Simulation summary

## amorphous InGaZnO4 of low density (5.24 g/cm³), O atom (bonded to 1 In and 2 Ga at 1.85 to 2.20 Å), defect-free, quenched sample 1
HSE06 on r²SCAN geometries results
remark: such values missed their lab check; a learned potential made the glass
quadrupole coupling C_Q of ¹⁷O: 5.73 MHz

## alpha-Al2O3 (R-3c), C on O's site next to Cl on O's site, charge +1, atom: Al with 3 O at 1.74 to 1.80 Å, 1 C at 2.03 Å and 1 Cl at 2.16 Å, 2.0 Å from the defect
PBEsol ΔSCF on r²SCAN geometries results
remark: such values missed their lab check, which had only other elements
core-level Al 2p binding-energy shift (relative to the perfect crystal): 0.01 eV

## dehydrated amorphous SiO2 with 1.4 free OH groups per nm² and strained, exposed Si atoms, reaction AsH3 → AsH2* + H* (opening one of the surface's Si-O bonds), 1.45 nm² periodic slab, gas held at 10 Pa
transition-state theory on rev-vdW-DF2//r²SCAN+rVV10 results
remark: this method missed its lab check on sticking probabilities; one patch of a glass that a learned potential made; the product can fall back, so it assumes a further step that takes 1 s; the slab has a lower form; with estimated vibrations
log10 of the net rate per site in s⁻¹, ignoring competing reactions (150 °C): -9.6
log10 of the net rate per site in s⁻¹, ignoring competing reactions (250 °C): -7.8
log10 of the net rate per site in s⁻¹, ignoring competing reactions (350 °C): -7.8
log10 of the net rate per site in s⁻¹, ignoring competing reactions (450 °C): -8.2

## substitutional As on the Si site at the Σ3 (111)[1-10] symmetric tilt grain boundary in NiSi2 (fluorite structure), solute concentration at the boundary of 1 atom/0.88 nm²
RPBE results
remark: not checked against measurements
segregation energy from a substitutional site in bulk NiSi2 (negative if bound) (most stable site): -0.86 eV

## gas-phase dissociative ionization e⁻ + FeCp(SiH3)(CO)2 → Fe(SiH3)(CO)2⁺ + Cp + 2 e⁻
ωB97M-V//ωB97X-D3(BJ) results
remark: not checked against measurements; the double hybrid and the other functionals disagree; spin-contaminated
thermochemical threshold energy at 0 K: 11.24 eV

## amorphous In-Zn-O with In:Zn = 1:1, O atom (bonded to 3 In and 1 Zn at 1.90 to 2.32 Å), melt-quench model no. 2, without defects
LAK on r²SCAN geometries results
remark: such values missed their lab check; a learned potential made the glass
quadrupole coupling C_Q of ¹⁷O: 1.38 MHz

## amorphous In-Ga-Zn oxide (In:Ga:Zn = 2:1:1), O atom (bonded to 4 In; 2.61 Å from the defect) at interstitial H (charge -1; as H on metal; nearest metals Zn at 1.6 Å, In at 2.0 Å, In at 2.4 Å, Zn at 2.8 Å and Ga at 3.7 Å)
DFT (r2SCAN) results
remark: not checked against measurements; a learned potential made the glass; usually not the lowest form at this charge; includes a lasting rearrangement of the glass; without the cell's charged background, about 0.2 eV higher per unit of positive charge; with the core hole its sign may differ
initial-state O 1s binding-energy shift (relative to its element's mean in the defect-free film): -0.23 eV
initial-state O 1s binding-energy shift (relative to the same atom without the defect): -0.11 eV

## amorphous Ga2O3, O atom (bonded to 3 Ga at 1.87 to 1.99 Å), defect-free, quenched sample 1
HSE06 on r²SCAN geometries results
remark: such values missed their lab check; a learned potential made the glass; the sign means little, as η is near 1
quadrupole coupling C_Q of ¹⁷O: -3.15 MHz

## amorphous In-Ga-O with In:Ga = 1:1, In atom (bonded to 5 O; to 6 O without the defect; 2.50 Å from the defect) at an O vacancy (charge 0; the missing O was bonded to 3 In and 1 Ga; nearest metals Ga at 1.8 Å, In at 1.8 Å, In at 2.2 Å, In at 2.5 Å and Ga at 3.3 Å)
DFT (r2SCAN) results
remark: such values missed their lab check, which had only other elements; a learned potential made the glass
quadrupole coupling C_Q of ¹¹⁵In: -53 MHz
field-gradient asymmetry η: 0.88

## single Ru adatom at an A step (with a square microfacet), with Sb in every third site of its edge, of Ru(0001)
DFT (PBEsol) results
remark: the same calculation in r2SCAN+rVV10 missed its lab check on barriers; the adatom is metastable, as it's lower once it enters or rearranges the surface; functionals disagree on its spin; the added element's arrangement is assumed
hopping barrier on the upper terrace: 0.750 eV
hopping barrier along the step's foot: 1.664 eV
barrier for descending the step by a hop, from its upper edge: 1.055 eV
Ehrlich-Schwoebel barrier by a hop (descent saddle less terrace saddle): 0.611 eV
barrier for descending the step by exchange, from its upper edge: 0.374 eV
Ehrlich-Schwoebel barrier by exchange (descent saddle less terrace saddle): -0.070 eV

## gaseous Ru(OMe)⁺, quintet, cation of: methoxoruthenium
ωB97X-D3(BJ) results
Ru-O distance: 1.800 Å

## gas-phase ion-pair formation e⁻ + AlMe2(NCO) → AlMe2⁺ + NCO⁻ + e⁻
ωB97M-V//ωB97X-D3(BJ) results
remark: not checked against measurements
thermochemical threshold energy at 0 K: 8.04 eV